DFT results

crystal & space group & case & method & result \\
\hline
(11-20) AgAuMgBa surface & R3m & 4.7 Å thick film & GGA-PBEsol & computed E$_g$ 0.00 eV \\
(110) Hf$_4$CN$_3$ surface & P4/mmm & 9.1 Å thick film & GGA-PBEsol & density of states N(E) averaged over approximately E$_F$ ± 0.2 eV 0.308 states/eV per atom \\